DFT results

| compound | space group | system | functional | result |
|---|---|---|---|---|
| SnPb3STeSe2 | Pmm2 | ε = +2% along [100], all other strain components zero | DFT-r2SCAN | lowest optical phonon frequency at Γ (imaginary shown as negative) -53.78 cm-1 |
| Ge5SnN8 | R-3m | - | GLLB-SC | effective mass of electrons 0.18 m_0 |